formula & space group & system & method & result \\
\hline
trigonal hafnium zirconium tantalum sulfide (HfZrTaS₆) & P312 & - & rVV10 & density of states within about 0.4 eV of the Fermi energy 0.423 states/eV per atom \\
HfZrMoN3 & P-6m2 & neutral Mo vacancy, 48-atom cell & r2SCAN & density of states within about 0.4 eV of the Fermi energy 0.474 states/eV per atom \\
Mn6N & C2/m & neutral H interstitial, 28-atom cell & r2SCAN+rVV10 & density of states within about 0.4 eV of the Fermi energy 1.068 states/eV per atom \\
tetragonal intermetallic NbPd₆Cu & P4/mmm & neutral antisite palladium on the copper sublattice, 32 atoms/cell & HSE03 & density of states within about 0.4 eV of the Fermi energy 0.568 states/eV per atom \\
tetragonal titanium gallium nitride (Ti₆Ga₂N) & P4/mmm & neutral antisite gallium on the titanium sublattice (14-fold site), 36 atoms/cell & r2SCAN & density of states within about 0.4 eV of the Fermi energy 0.961 states/eV per atom \\
Heusler HfCu₂Al & Fm3̄m & neutral antisite copper on the aluminum sublattice, 32 atoms/cell & HSE06 & density of states within about 0.4 eV of the Fermi energy 0.211 states/eV per atom \\
tetragonal intermetallic MnPtCu₂ & I4/mmm & gallium substitutional on copper, dopant: Ga, 25% & PBEsol & density of states within about 0.4 eV of the Fermi energy 0.384 states/eV per atom; degree of spin polarisation around E_F -18.24 %; total magnetization of the cell 7.927 μ_B; largest atomic spin magnetic moment 3.630 μ_B \\
double perovskite Ba₂CoMoO₆ & - & niobium substitutional on molybdenum, 1 of 4 replaced & PBEsol & density of states within about 0.4 eV of the Fermi energy 0.353 states/eV per atom; degree of spin polarisation around E_F -76.28 %; total magnetization of the cell 12.94 μ_B; largest atomic spin magnetic moment 2.682 μ_B \\
tetragonal calcium platinum copper phosphide (Ca₂Pt₇CuP₃) & I4̄m2 & neutral interstitial copper, 26 atoms/cell & PBEsol & density of states within about 0.4 eV of the Fermi energy 0.421 states/eV per atom \\
cubic Cu₃AsS₄ & P4̄3m & - & BEEF-vdW & density of states within about 0.4 eV of the Fermi energy 0.388 states/eV per atom \\
tetragonal ordered LaRuGe₀.₅Si₀.₅ & P4mm & neutral interstitial ruthenium, 24 atoms/cell & MVS & density of states within about 0.4 eV of the Fermi energy 0.605 states/eV per atom \\
rock-salt TaC & - & titanium substitutional on tantalum, 1 of 27 replaced & HSE06 & density of states within about 0.4 eV of the Fermi energy 0.230 states/eV per atom \\
rhombohedral W₂TiSi₂C₅ & R3m & - & r2SCAN+D3(BJ)-ATM & density of states within about 0.4 eV of the Fermi energy 0.359 states/eV per atom \\
cubic intermetallic RuZn₆ & Fm3̄m & copper substitutional on zinc, 1 of 24 replaced & HSE06 & density of states within about 0.4 eV of the Fermi energy 0.282 states/eV per atom \\
tetragonal cobalt zirconium silicide (Co₂ZrSi₂) & I4/mmm & - & HSEsol & density of states within about 0.4 eV of the Fermi energy 0.293 states/eV per atom \\
rock-salt NpN & - & neutral neptunium monovacancy, 32 atoms/cell & OFR2 & density of states within about 0.4 eV of the Fermi energy 1.712 states/eV per atom; degree of spin polarisation around E_F 64.71 %; largest atomic spin magnetic moment 2.914 μ_B \\